DFT results

Q: What does r²SCANh give for CsCa₈Ga₉Ta₂Si₆TeO₄₂ (space group P1)?
A: The theoretical density is 4.62 g/cm3 and the decomposition energy (negative if stable) is 45 meV/atom.

Q: What does DFT-r2SCAN give for the (01-12) surface of Hf7Al2C5 (space group R-3m)?
A: The work function is 3.7 eV.